DFT results

Compound  Space group  Case  Method  Remark  Result  lab value
BaSiBi  P1  -  DFT (r2SCAN)  -  V/N 37.0 Å3/atom  -
paramelaconite (Cu₄O₃)  -  -  DFT (r2SCAN)  -  rigidity modulus 23 GPa; Young's modulus 66 GPa  -
CuF₃  R-3c  -  hybrid DFT (HSE06)  -  HSE06-calculated average altermagnetic (AM) splitting of opposite-spin bands 0.030 eV  -
CsAgI2  Cmcm  -  DFT (r2SCAN)  -  magnetic moment 0.00 μB/atom  -
Ba₂Sn₂Te  R-3m  element: Sn  r2SCAN, calibrated  -  IS (119Sn) 2.19 mm/s  -
BPO₄  C222₁  -  r2SCAN0  -  calculated smallest direct band-gap energy Eg,dir 10.30 eV; mass density 2.89 g/cm³; E_hull (compound itself excluded from the hull) 16 meV per atom  BPO4 (tetragonal, I-4): density 2.807 g/cm³ (X-ray density, hydrothermally grown)
Ti6Cr6Ge3SiSb2  P21/m  -  DFT (r2SCAN)  -  compression modulus 111 GPa  -
NbVS₄  Pmma  -  r2SCAN+rVV10  the magnetic order is undecided  largest local moment 1.06 Bohr magnetons; volume magnetization μ0M 0.18 T; abs((N_↑ − N_↓)/(N_↑ + N_↓)) at EF 61 %; lowest energy among non-FM spin configurations, referenced to FM -1 meV per magnetic atom  -